First-principles data

WPt2Ge3 (Pmc21), (010) surface, 9.3 Å film by DFT-PBEsol -> workfunction 4.68 eV
titanium monotelluride (#129), free-standing 2D crystal, 1-layer slab by DFT (LDA) (remark: doubtful: it includes the strain energy of another functional's geometry) -> heat of formation -0.66 eV/atom
CaSeTeY (#160), (11$\bar{2}$0)-oriented surface, 8.4-Å-thick slab by hybrid DFT (HSE06) -> computed E$_{g}$ 0.00 eV
Cs$_{3}$H$_{5}$Mg (#140), point defect Bi$_\text{Mg}$, substitution level 1/4 by DFT (r2SCAN) (remark: doubtful: it includes the strain energy of another functional's geometry) -> energy of substitution 2.94 eV
Al$_{2}$As$_{7}$In$_{6}$Sb (#156) by DFT-PBEsol -> heat of formation -0.19 eV/atom
AlAs$_{4}$GaIn$_{4}$Sb$_{2}$ (#12) by DFT (r2SCAN) -> density of states within about 0.4 eV of the Fermi energy 0.419 states/eV per atom, E$_{mix}$ (ref. In$_{2}$AlAs$_{2}$Sb and In$_{2}$GaAs$_{2}$Sb, both P$\bar{3}$m1) -0.025 meV/atom
Au$_{3}$In$_{5}$Sb (#44), (0 1 0)-oriented surface, 20.9-Å-thick slab by PET-MAD-S 1.6 (machine-learned potential) -> surface formation energy 0.60 J/m2
NaRbS$_{2}$Zn (#15) by PET-OMAD-S (machine-learned potential) -> V/N 25.0 A^3/atom
Fe$_{7}$W$_{6}$ μ phase, (10$\bar{1}$1)-oriented surface, 12.0-Å-thick slab by DFT (r2SCAN) -> net magnetization 1.30 μB per atom
SSe$_{7}$Sn$_{3}$Zr (#1), neutral point defect Se$_\text{Sn}$ (site 1 of 3), pure-element reservoirs, 24-atom supercell by HSE06+D3(BJ) (remark: doubtful: it includes the strain energy of another functional's geometry) -> formation energy E$_{f}$ 2.21 eV
K2NiF4-type dicalcium silicate, point defect Pd$_\text{Si}$, substitution level 1/5 by DFT (r2SCAN) -> energy of substitution 8.37 eV
TiIr2RhAl4 (R-3m) by DFT-PBEsol (remark: not the ground state) -> elastic stiffness c13 115.1 GPa, elastic stiffness c33 349.1 GPa, elastic stiffness c44 69.43 GPa, highest spin magnetic moment among all atomic sites 0.871 Bohr magnetons, isotropic Poisson ratio (VRH) 0.341, longitudinal acoustic velocity (polycrystalline average) 5.467 km s⁻¹
CaLa3Y4C16 (I4mm) by DFT-PBEsol -> density of states within about 0.4 eV of the Fermi energy 0.253 states/eV per atom, E$_{mix}$ (ref. LaYC$_{4}$ and CaYC$_{4}$, both P4/nmm) 2.147 meV/atom
Cd$_{2}$SeTe (#26), (0 1 0)-oriented surface, 7.7-Å-thick slab by HSE12s+SOC -> E$_{vac}$ − E$_{VBM}$ 5.71 eV
HgZnSSe (R3m), (11-20) surface, 8.1 Å film by r2SCAN+D3(BJ) -> E$_{vac}$ − E$_{VBM}$ 5.91 eV
MgPb$_{2}$SSe$_{2}$ (#156) by DFT (r2SCAN) -> m$_{e}$* 0.27 m0
GeNiZr (#62), (1 0 0)-oriented surface, 6.5-Å-thick slab by hybrid DFT (HSE06) (remark: doubtful: it includes the strain energy of another functional's geometry) -> surface formation energy 2.34 J/m2
AuK$_{2}$Sb (#63), point defect Mg$_\text{Au}$, substitution level 1/8 by hybrid DFT (HSE06) -> computed widest DOS gap near the Fermi level E$_{F}$ 1.186 eV, computed energy separation between the highest filled and lowest empty states 0.000 eV
Hf$_{2}$SSe$_{4}$Te$_{3}$Zr$_{2}$ (#8) by r2SCAN+D3(BJ) -> density of states within about 0.4 eV of the Fermi energy 0.169 states/eV per atom
YRhZn4 (F-43m) by DFT-PBEsol -> hole effective mass (harmonic mean over directions) 0.138 m0, Hill shear modulus 65.80 GPa, polycrystalline Young's modulus (Hill) 167.7 GPa, elastic stiffness c11 215.6 GPa, elastic stiffness c12 78.03 GPa, elastic stiffness c44 63.87 GPa
Ga$_{2}$Pd$_{9}$Ta (#123), neutral point defect Pd$_\text{Ta}$, pure-element reservoirs, 48-atom supercell by DFT (r2SCAN) (remark: doubtful: the cells may differ in a second way, such as a distortion that only some of them made, so their differences needn't come from the stated change) -> formation energy E$_{f}$ 2.35 eV
FeHf$_{2}$In (#123), (1 1 0)-oriented surface, 4.3-Å-thick slab by DFT-PBEsol -> density of states within about 0.2 eV of the Fermi energy 0.936 states/eV per atom
ZnCdW2Se8 (P2) by revTPSS (remark: doubtful: it includes the strain energy of another functional's geometry) -> heat of formation -0.14 eV/atom
Cs$_{5}$CuSb$_{2}$ (#166) by DFT-PBEsol -> bulk modulus K 14 GPa